DFT results

HSE06 gives a Si vacancy near the interface of HfO2/SiO2 on Si0.75Ge0.25(001) strained to Si (1.6 Å into the Si0.75Ge0.25 from interface 4, the lower (001) face of Si0.75Ge0.25 against SiO2, at a site bonded to 4 Si) (remark: one site in one model; one charge is only metastable; the defect moves or rebonds away from this site; includes a wider rearrangement of the stack; not converged with the cell's size; this method missed its lab check) a (+1/0) charge transition level above the VBM of Si0.75Ge0.25 of -0.39 eV, a trap level (+1/0) below EC of Si0.75Ge0.25 of 1.30 eV, a (+1/0) charge transition level above the a-HfO2 VBM of 3.11 eV, an energy from the +1/0 transition level up to the amorphous HfO2 CBM of 2.45 eV, a (+1/0) charge transition level above the a-SiO2 VBM of 3.68 eV and an energy from the +1/0 transition level up to the amorphous SiO2 CBM of 3.80 eV. TASK gives interstitial O near the interface of SiO2 on Si0.75Ge0.25(001) strained to Si (1.7 Å into the Si0.75Ge0.25 from interface 1, bonded to 3 Si at charge +2, bonded to 2 Si at charge 0) (remark: one site in one model; one charge is only metastable; the same calculation in HSE06 missed its lab check) a (+2/0) charge transition level above the VBM of Si0.75Ge0.25 of -1.09 eV. r2SCAN predicts that a Si vacancy near the interface of pseudomorphic Si on Si0.75Ge0.25(001) (7.4 Å into the Si from interface 1, at a site bonded to 4 Si) (remark: one site in one model; the same calculation in HSE06 missed its lab check) has a (0/-1) charge transition level above the VBM of Si0.75Ge0.25 of 0.34 eV.